Calculated properties

[SevenNet-l3i5 (machine-learned potential)] cubic Fe4CoRh (F-43m, no. 216) (remark: without LO-TO splitting): highest phonon wavenumber at q = 0 (without LO–TO splitting) = 451 cm^-1
[EAM (force field)] tetragonal Co2CuAl4 (I4/mmm, no. 139) (remark: without LO-TO splitting): highest phonon wavenumber at q = 0 (without LO–TO splitting) = 292 cm^-1
[SevenNet-0+D3(BJ) (machine-learned potential)] trigonal Ca2PbO3 (P-3m1, no. 164) (remark: without LO-TO splitting): highest phonon wavenumber at q = 0 (without LO–TO splitting) = 472 cm^-1
[HSE] tetragonal K2Na2PoS (P4/nmm, no. 129) (remark: without LO-TO splitting): highest phonon wavenumber at q = 0 (without LO–TO splitting) = 236 cm^-1
[PET-OMat-S (machine-learned potential)] Ta4NbV3Fe4 (P2/m) (remark: without LO-TO splitting): highest phonon wavenumber at q = 0 (without LO–TO splitting) = 367 cm^-1
[MACE-MPA-0 (machine-learned potential)] monoclinic Cd3PbS2Te2 (Pm, no. 6) (remark: without LO-TO splitting): highest phonon wavenumber at q = 0 (without LO–TO splitting) = 229 cm^-1
[GGA-PBEsol] rhombohedral Mg2ZrSiO6 (R3, no. 146) (remark: without LO-TO splitting): highest phonon wavenumber at q = 0 (without LO–TO splitting) = 787 cm^-1
[LC-ωPBE+SOC] rhombohedral Ba2AuP (R3m, no. 160) (remark: without LO-TO splitting): highest phonon wavenumber at q = 0 (without LO–TO splitting) = 211 cm^-1
[PET-OMat-S (machine-learned potential)] tetragonal MnCo5Ga2 (I4/mmm, no. 139) (remark: without LO-TO splitting): highest phonon wavenumber at q = 0 (without LO–TO splitting) = 268 cm^-1
[EAM (force field)] monoclinic FePtPdNi (P2/m, no. 10) (remark: without LO-TO splitting): highest phonon wavenumber at q = 0 (without LO–TO splitting) = 270 cm^-1
[MACE-MPA-0 (machine-learned potential)] monoclinic KHf2PbS6 (C2/c, no. 15) (remark: without LO-TO splitting): highest phonon wavenumber at q = 0 (without LO–TO splitting) = 349 cm^-1
[GGA-PBEsol] SrGeSb2O8 (C2/m) (remark: without LO-TO splitting): highest phonon wavenumber at q = 0 (without LO–TO splitting) = 804 cm^-1